crystal, symmetry, theory, theoretical density [g/cm3], mean nearest-neighbor separation [Å], unit cell dimension a [Å], cell parameter along the b axis [Å], unit-cell parameter c [Å], cell angle beta (conventional cell) [°]
Mg4ZnSe2Te3, Cm, r2SCAN, 3.944, 2.619, 22.99, 4.365, 6.120, 105.3